1. Hf2TiRuN4 (Pmmm): PBE lattice constant a 3.162 Å, lattice constant b 4.445 Å, lattice constant c 6.171 Å, density 10.76 g/cm³, mean distance to the nearest neighbour 2.186 Å, shortest distance from Hf to its first shell of neighbours 2.186 Å